| Compound | System | Method | Remark | Result |
|---|---|---|---|---|
| a 5-atom In cluster on monolayer MoS2 | unreacted with the surface | r2SCAN+rVV10 | this method missed its lab check; a larger cell may hold a lower, longer shape; the program warned about an electronic state | energy of the heaped or upright form less the flat-lying form 0.20 eV |
| In-Zn-O in the amorphous phase (In:Zn at. ratio 1:2) | In atom (bonded to 4 O; 3.23 Å from the defect) at interstitial H (charge +1; as a hydroxyl; nearest metals Zn at 2.4 Å, Zn at 2.6 Å, Zn at 2.6 Å, In at 2.7 Å and In at 2.8 Å) | r²SCAN | not checked against measurements; a learned potential made the glass; without the cell's charged background, about 0.2 eV higher per unit of positive charge; with the core hole its sign may differ | initial-state In 1s binding-energy shift (relative to its element's mean in the defect-free film) 0.35 eV; initial-state In 1s binding-energy shift (relative to the same atom without the defect) 0.16 eV |
| aqueous-phase attack of the OH⁻ ion that cleaves the Si–N bond of Si(NH2)3-NHSi(NH2)3 (a cluster representing silicon nitride) | 3 further explicit waters, etchant at 1 mol/L, associative path | ωB97M-V/SMD//B3LYP-D4 | this method missed its lab check; the change with temperature is unreliable; ωB97M-V's Si-N barriers are far below those from measured etch rates | Gibbs energy barrier at 80 °C (largest rise from the reactants or any minimum reached first) 84.9 kJ/mol; log10 of the Eyring rate per bond in s⁻¹ (80 °C, 1 mol/L of etchant) 0.3 |
| Ru(0001), with a full layer of H in fcc hollows | C atom (in C3H7O; bonded to H, O and 2 C) of reacted acetone (turned into C3H7O (with H from the slab, on Ru)), coverage 0.99 per nm² | r2SCAN on r2SCAN+rVV10 geometries | other products may be lower | Bader charge of C (ground state) 0.46 e; Bader charge of C (with the core hole, counting its charge) -0.60 e; adsorbate's gain of Bader electrons with the core hole (which overstates the charge transfer) 0.44 |
| substrate-free Hf0.5Zr0.5O2 film 8 cation layers thick, cut parallel to the (112) plane of the tetragonal P42/nmc crystal | indexed on a 3.6 × 3.6 × 5.2 Å cell, Hf and Zr in alternate planes, with 1 × (O replaced by NH) on each face per 37 Å² cell | LDA on r2SCAN+rVV10 geometries | not checked against measurements; it may have no barrier to the lower form; rough, as the bare film leaves this phase; only metastable | energy change from the bare film (per O replaced by NH, taking up NH3 and giving off H2O, negative if favorable) 1.393 eV |
| decomposition of adsorbed MoO(HCl)(NH)Cl to adsorbed MoO(NH)Cl and HCl over the Mo/N-terminated (001) surface of β-Mo2N | - | RPBE//rev-vdW-DF2 | this method puts whole depositions too far uphill | reaction energy (each species adsorbed separately) -0.12 eV |
| InGaZnO4 (amorphous, quench rate = 3 K/ps) | Zn atom (bonded to 4 O; 3.79 Å from the defect) at an O vacancy holding one H (charge -1; as H on metal; the missing O was bonded to 1 In and 2 Ga; nearest metals Ga at 1.6 Å, In at 1.6 Å, Ga at 2.2 Å, In at 3.1 Å and Ga at 3.6 Å) | LAK on r2SCAN geometries | such values missed their lab check; a learned potential made the glass; metals trap two of the electrons, and in HSE06 such forms are almost never as stable as charge +1 | quadrupole coupling C_Q of ⁶⁷Zn 24.5 MHz |
| amorphous Al2O3/amorphous InGaZn4O7 heterostructure | C on O's site with added H (charge -1; 1.6 Å into the amorphous InGaZn4O7 from the interface; nearest its centre are C at 0.5 Å, H at 0.5 Å and Zn at 2.0 Å) in a stack | PBEsol on HSE06 geometries | atoms' shifts narrowly missed their lab check; one small model of the interface; a lower structure may be missing | initial-state Zn 2p binding-energy shift caused by the defect (one atom 2.0 Å from the defect's centre, the lower in value of 2 sorts there) -0.11 eV; initial-state Zn 2p binding-energy shift caused by the defect (one atom 2.0 Å from the defect's centre, the higher in value of 2 sorts there) -0.05 eV; initial-state Zn 2p binding-energy shift caused by the defect (one atom 2.2 Å from the defect's centre) -0.29 eV; initial-state Zn 2p binding-energy shift caused by the defect (one atom 2.4 Å from the defect's centre) -0.03 eV; initial-state O 1s binding-energy shift caused by the defect (one atom 2.6 Å from the defect's centre) -0.48 eV; initial-state O 1s binding-energy shift caused by the defect (one atom 2.9 Å from the defect's centre) -0.49 eV |